Computed values

* polar o-phase (Pca21) HfO2 (110) film with 8 layers of metal ions and vacuum on both sides, c as the polar axis, 1 O removed from each side per 36 Å² cell, 2 F added for every O removed: r2SCAN+rVV10 (remark: not checked against measurements; the k-mesh can miss a band edge) EA (bulk band edge, mean of both faces) 3.39 eV
* t-Hf0.5Zr0.5O2 (110) slab in vacuum (P42/nmc, 8 cation layers), indexed on a 3.6 × 3.6 × 5.2 Å cell, Hf and Zr in alternate planes, in-plane lattice relaxed, with areas as cut, bare: HSE06 on r2SCAN+rVV10 geometries (remark: not checked against measurements; the k-mesh can miss a band edge) EA (bulk band edge, mean of both faces) 3.08 eV
* polar o-phase (Pca21) ZrO2 (010) film with 6 layers of metal ions and vacuum on both sides, bare slab, polar direction along c: HSE06 on r2SCAN+rVV10 geometries (remark: not checked against measurements; the k-mesh can miss a band edge) EA (bulk band edge, mean of both faces) 2.91 eV